First-principles data

| formula | symmetry | functional | result |
|---|---|---|---|
| Fe1 Ga4 Na1 O8 | Pm | r²SCAN+U | energy lowering from the most stable collinear to a spiral spin structure 3.2 meV per magnetic atom; magnitude of the spin-spiral wave vector q 508 ° per nm; pitch length of the magnetic spiral 7 Å; deviation from collinearity of the nearest mutually rotated spins in the spin spiral 26 deg |
| Au1 Ga1 Mn1 | P6_3/mmc | r2SCAN | energy lowering from the most stable collinear to a spiral spin structure 0.0 meV per magnetic atom; magnitude of the spin-spiral wave vector q 0 ° per nm; deviation from collinearity of the nearest mutually rotated spins in the spin spiral 0.00 deg; fraction of the spin-twist energy cost canceled by competing exchange interactions 100 % |
| orthorhombic FeAlO3 | - | r²SCAN+U | energy lowering from the most stable collinear to a spiral spin structure 0.0 meV per magnetic atom; deviation from collinearity of the nearest mutually rotated spins in the spin spiral 0.00 deg; magnitude of the spin-spiral wave vector q 0 ° per nm |
| Co1 Fe3 In3 O12 Sn1 | R3 | r²SCAN+U | energy lowering from the most stable collinear to a spiral spin structure 0.0 meV per magnetic atom; fraction of the spin-twist energy cost canceled by competing exchange interactions 10 %; deviation from collinearity of the nearest mutually rotated spins in the spin spiral 0.00 deg; magnitude of the spin-spiral wave vector q 0 ° per nm |
| Gd1 Lu1 O3 | Pnma | r2SCAN | energy lowering from the most stable collinear to a spiral spin structure 0.0 meV per magnetic atom; deviation from collinearity of the nearest mutually rotated spins in the spin spiral 0.00 deg; magnitude of the spin-spiral wave vector q 0 ° per nm |
| FeCo3Ni4Si4 | P63/mmc | r2SCAN | energy lowering from the most stable collinear to a spiral spin structure 0.0 meV per magnetic atom; magnitude of the spin-spiral wave vector q 0 ° per nm; deviation from collinearity of the nearest mutually rotated spins in the spin spiral 0.00 deg |
| Co1 O4 Zn3 | Pmc2_1 | r²SCAN+U | energy lowering from the most stable collinear to a spiral spin structure 0.0 meV per magnetic atom; fraction of the spin-twist energy cost canceled by competing exchange interactions 10 %; deviation from collinearity of the nearest mutually rotated spins in the spin spiral 0.00 deg; magnitude of the spin-spiral wave vector q 0 ° per nm |
| Cu3 Fe1 Ga1 O9 Rh3 | P3m1 | r²SCAN+U | energy lowering from the most stable collinear to a spiral spin structure 17.9 meV per magnetic atom; magnitude of the spin-spiral wave vector q 769 ° per nm; pitch length of the magnetic spiral 5 Å; deviation from collinearity of the nearest mutually rotated spins in the spin spiral 60 deg |
| Ni2InRuO6 | R3 | r²SCAN+U | energy lowering from the most stable collinear to a spiral spin structure 0.0 meV per magnetic atom; magnitude of the spin-spiral wave vector q 0 ° per nm; deviation from collinearity of the nearest mutually rotated spins in the spin spiral 0.00 deg |
| Al2 O4 V1 | Pmmn | r²SCAN+U | energy lowering from the most stable collinear to a spiral spin structure 3.2 meV per magnetic atom; magnitude of the spin-spiral wave vector q 234 ° per nm; pitch length of the magnetic spiral 15 Å; deviation from collinearity of the nearest mutually rotated spins in the spin spiral 34 deg |
| Ca1 Fe4 O12 V2 | R3m | r²SCAN+U | energy lowering from the most stable collinear to a spiral spin structure 12.4 meV per magnetic atom; magnitude of the spin-spiral wave vector q 360 ° per nm; pitch length of the magnetic spiral 10 Å; deviation from collinearity of the nearest mutually rotated spins in the spin spiral 62 deg |
| Cu1 Fe1 In2 O5 | P-6m2 | r²SCAN+U+rVV10 | energy lowering from the most stable collinear to a spiral spin structure 13.7 meV per magnetic atom; magnitude of the spin-spiral wave vector q 739 ° per nm; pitch length of the magnetic spiral 5 Å; deviation from collinearity of the nearest mutually rotated spins in the spin spiral 60 deg |